Compound, Space group, Case, Method, Remark, net μ_spin per cell [μB], Highest spin magnetic moment among all atomic sites [μB]
Ca2TiO4, Fddd, "neutral vacancy on the Ti sublattice, 28-atom host supercell", SCAN+rVV10, "doubtful: the run may have ended in a false, metastable or unconverged electronic or spin state", 4, 0.831